r2SCAN gives Mg3ZnO4 (space group Pmmm) a distance to the next valence band of 0.48 eV.

r2SCAN+rVV10 gives monoclinic HoDy2Rb3S6 (space group No. 12) a distance to the next valence band of 0.00 eV.

r2SCAN+rVV10 predicts that monoclinic Tl2SbBr5 (space group No. 5) has a distance to the next valence band of 0.42 eV.

r2SCAN+rVV10 predicts that cubic Rb2TeI6 (space group No. 225) has a distance to the next valence band of 0.00 eV.

r2SCAN gives trigonal Ir2Sr3H12 (space group No. 164) a distance to the next valence band of 0.00 eV.

r2SCAN+rVV10 gives tetragonal BaLi2CsBr5 (space group No. 123) a distance to the next valence band of 0.00 eV.

r2SCAN+rVV10 predicts that tetragonal KBr2F (space group No. 123) has a distance to the next valence band of 0.77 eV.

r2SCAN predicts that trigonal ZrRh2Sr4O9 (space group No. 150) has a distance to the next valence band of 0.00 eV.